Calculations on a 2D sheet of NbSSe (parallel bilayer, Se-on-Nb stacking) with PBE+D3(BJ) (remark: doubtful) yield an electron work function of 5.87 eV.
Calculations on a sheet of C (two layers, parallel, C over a hollow) with rSCAN (remark: doubtful) yield an electron work function of 4.42 eV.
With r2SCAN+D3(BJ), we obtain for a 2D sheet of In$_2$GaSe$_4$ (remark: doubtful) an electron work function of 4.12 eV.
Calculations on a 2D sheet of PtClBr (parallel bilayer, Br-on-Br stacking) with PBE+D3(BJ) (remark: doubtful) yield an electron work function of 5.25 eV.
Calculations on a sheet of CoO2 (two layers, parallel, O over a deeper O) with r2SCAN+rVV10 yield an electron work function of 8.10 eV.
With DFT (LDA), we obtain for a 2D sheet of TiSSe (parallel bilayer, S-on-Se stacking) an electron work function of 5.71 eV.
Calculations on a 2D sheet of ZnIn$_2$S$_4$ with DFT-PBEsol (remark: doubtful) yield an electron work function of 6.53 eV.
With r2SCAN+D3(BJ), we obtain for a 2D sheet of TaS$_2$ (two monolayers stacked with a 180° twist, sulfur above sulfur) an electron work function of 5.12 eV.
Calculations on a 2D sheet of TaSTe (2L, θ = 180°, S atop Te) with DFT-PBEsol (remark: doubtful) yield an electron work function of 4.24 eV.
With hybrid DFT (HSE06), we obtain for a 2D sheet of GeBi$_2$SeTe$_3$ (parallel bilayer, Te-on-Bi stacking) (remark: doubtful: the step to a band edge, which was taken from another method's bands, may not hold here) an electron work function of 4.36 eV.
With rev-vdW-DF2, we obtain for a freestanding sheet of GeBiSbTe4 (bilayer, 0° twist, Te atop Ge) (remark: doubtful) an electron work function of 5.35 eV.
Calculations on a sheet of FeBr2 (two layers, parallel, Br over Br) with r2SCAN+rVV10 yield an electron work function of 5.25 eV.
With PBE+D3(BJ), we obtain for a 2D sheet of HfSeTe (2L, θ = 180°, Te atop Se) (remark: doubtful) an electron work function of 4.84 eV.
Calculations on a 2D sheet of ordered PtS$_{0.5}$Te$_{0.5}$ with DFT (LDA) (remark: doubtful) yield an electron work function of 4.82 eV.
With PBE+D3(BJ), we obtain for a 2D sheet of GeSSe (parallel bilayer, Se-on-Se stacking) (remark: doubtful) an electron work function of 6.00 eV.
Calculations on a 2D sheet of NbS$_2$ with DFT (r2SCAN) yield an electron work function of 6.18 eV.
Calculations on a sheet of ZrSeTe (two layers, turned 180°, Se over Zr) with DFT (LDA) yield an electron work function of 5.18 eV.
Calculations on a 2D sheet of CrSe$_2$ (two stacked monolayers, same orientation, selenium above deeper-lying selenium) with r2SCAN+rVV10 yield an electron work function of 6.06 eV.
With DFT (LDA), we obtain for a sheet of MoSTe (two layers, parallel, Te over a hollow) (remark: doubtful) an electron work function of 6.07 eV.
With DFT (r2SCAN), we obtain for a sheet of CoTe2 (two layers, turned 180°, Te over Te) an electron work function of 5.07 eV.
With DFT (LDA), we obtain for a 2D sheet of ScGe$_2$SbS$_5$ (bilayer, 180° twist, S above subsurface S) (remark: doubtful) an electron work function of 6.50 eV.
Calculations on a 2D sheet of PtTe$_2$ (two stacked monolayers, same orientation, tellurium above deeper-lying tellurium) with DFT (LDA) yield an electron work function of 4.60 eV.
With DFT (LDA), we obtain for a sheet of GeSb2STe3 (two layers, parallel, Te over Te) (remark: doubtful: the k-mesh, or the interpolation on it, may be too coarse) an electron work function of 4.47 eV.
Calculations on a sheet of HfTe2 with DFT (LDA) yield an electron work function of 4.96 eV.
With PBE+D3(BJ), we obtain for a sheet of ZrTe2 (two layers, parallel, Te over Zr) an electron work function of 4.86 eV.
Calculations on a 2D sheet of CrPI (2L, θ = 180°, P atop Cr) with rev-vdW-DF2 (remark: doubtful) yield an electron work function of 4.60 eV.
With PBE+D3(BJ), we obtain for a freestanding sheet of Zn2AsBr (2L, θ = 180°, Br atop As) (remark: doubtful) an electron work function of 4.17 eV.
Calculations on a 2D sheet of GeSb$_2$Se$_4$ (2L, θ = 180°, Se atop Sb) with DFT (LDA) (remark: doubtful) yield an electron work function of 4.60 eV.
With PBE+D3(BJ), we obtain for a 2D sheet of HfSTe an electron work function of 4.73 eV.
With r2SCAN+D3(BJ), we obtain for a 2D sheet of TiSe$_2$ (remark: doubtful) an electron work function of 5.40 eV.
Calculations on a 2D sheet of ZrCl with r2SCAN+rVV10 yield an electron work function of 3.77 eV.
Calculations on a 2D sheet of Bi$_3$N$_4$ with PBE+D3(BJ) yield an electron work function of 6.26 eV.